DFT results

1. GaBP2 (R3m, rhombohedral), (0001) biaxial strain, ε = +0.8%: PBE (remark: without LO-TO splitting) highest optical phonon frequency at Γ 710 1/cm
2. WMo (Cmme, orthorhombic), +2% biaxial (010) strain at constant perpendicular cell length: MACE-MPA-0 (machine-learned potential) lowest zone-centre optic mode frequency (negative when imaginary) 86.13 1/cm
3. Fe7Pt8Ni (Cmmm, orthorhombic): PBEsol formation energy -0.19 eV per atom
4. ZrSi3O8 (Fmm2, orthorhombic), (100) biaxial strain, ε = +1.5%: GLLB-SC conduction-band effective mass 1.09 m0
5. Cs3La3Si2I4 (Cc), -0.5% biaxial strain in the (001) plane: PBE energy relative to the unstrained structure 0.203 meV atom⁻¹, direction-averaged in-plane stress σip (positive for tension) -0.143 GPa
6. InAlO3 (R-3c, rhombohedral): PBE+D3 (remark: doubtful: it includes the strain energy of another functional's geometry) formation energy -2.23 eV per atom
7. In4AlN5 (I4/mmm): revPBE calculated VBM–CBM gap 0.00 eV
8. Pt4SiGe3 (Pm, monoclinic), (010) biaxial strain, ε = +1%: PBEsol mean atomic volume 16.0 Å³/atom
9. tin selenide (SnSe), two-dimensional (2D) nanosheet, under an in-plane biaxial strain of +1.2%: HSE06@PBE EA 3.32 eV
10. LaPt5 (P6/mmm), -1.6% uniaxial strain along [1-100]: LDA (remark: doubtful) density of states N(E) averaged over approximately EF ± 0.2 eV 0.721 states/eV per atom
11. Cu2PbO2 (C2/c, monoclinic), under +2.25% shear between [001] and [010]: r2SCAN energy relative to the unstrained structure 0.507 meV atom⁻¹, σ_shear 0.497 GPa
12. Sr3Nb2CrO9 (P-3m1, trigonal): r2SCAN total magnetic moment per atom 0.13 μB per atom
13. Ta2Nb3N5 (P-6m2, hexagonal), -2.25% biaxial (0001) strain at constant perpendicular cell length: PET-OMat-S (machine-learned potential) energy relative to the unstrained structure 29.89 meV atom⁻¹, direction-averaged in-plane stress σip (positive for tension) -20.20 GPa
14. Cs2Cd2Cl3I3 (P-4m2): PET-OMat-S (machine-learned potential) formation energy -1.32 eV per atom
15. AlB3N4 (Imm2): r2SCAN calculated VBM–CBM gap 3.50 eV
16. C5Si9 (R3m, rhombohedral): PET-OMAD-S (machine-learned potential) lowest zone-centre optic mode frequency (negative when imaginary) -94.62 1/cm